Computed values

DFT-r2SCAN run on CsLiSnAs2 (space group I-4m2) finished: formation energy from the elements = -0.59 eV atom⁻¹
r2SCAN+U run on KMn2O4 (space group P21/m) finished: cell volume per atom = 13.5 Å³ per atom
DFT-r2SCAN run on Fe2TiS4 (space group C2/m) finished: total magnetic moment per atom = 0.00 μB/atom
DFT-r2SCAN run on Rb2HgBeF6 (space group Fm-3m) finished: mass density = 5.91 g/cm³, decomposition energy (negative if stable) = 154 meV/atom, cohesive energy = 3.75 eV atom⁻¹
DFT-HSE06 run on vanadium iodide (VI3) (space group P-1) finished: bandgap calculated with the HSE06 hybrid functional = 1.61 eV [lab value: VI3 (phase not stated): band gap = 0.6 eV (bulk)]
r2SCANh run on magnesium cadmium oxide (MgCd4O5) (space group I-4) finished: cell volume per atom = 15.2 Å³ per atom
the learned potential PET-OMat, at its own relaxed structure and not DFT's run on TbPd3Ge4 (space group R-3m) finished: relaxed volume (MLIP only) = 18.96 Å³ per atom, formation energy ΔEf predicted by a machine-learned interatomic potential (MLIP) for its own relaxed structure = -0.512 eV atom⁻¹, energy above hull after MLIP-only relaxation = 104 meV/atom
DFT-r2SCAN run on vanadium tin nitride (V3SnN) (space group R-3c) finished: calculated bandgap energy = 0.00 eV
DFT-PBEsol run on protactinium osmium rhodium phosphide (Pa3Os2RhP3) (space group P3m1) finished: mass density = 13.23 g/cm³, N(EF) = 0.38 per eV per atom
DFT-r2SCAN run on Co (space group P4_132) finished: maximum atomic magnetic moment μ_max = 1.97 Bohr magnetons, μ_0M_s = 1.94 T, absolute DOS spin polarization at EF = 68 %, energy gain of the FM state over the most stable alternative spin configuration = 269 meV per magnetic atom [lab value: Co (P63/mmc): ordered moment = 1.72 μB (for Co, 0 K, neutron diffraction); Co (hcp, P63/mmc): saturation magnetisation = 1.82 T]
PBEsol+DMFT at 600 K with a fixed double counting run on rhombohedral La2Ni7, double counting: fixed, kelvin: 600 finished: DMFT magnetic-ion character of the band-edge states (lesser of the two edge values, 0 if there is no gap or a broad band defines it) = 0.0 %
DFT-r2SCAN run on Ag2PbGeS4 (space group Pmn2_1) finished: exothermicity of the O2 uptake reaction = 4.09 eV per molecule, O2 uptake by weight in the first reaction step = 1.3 %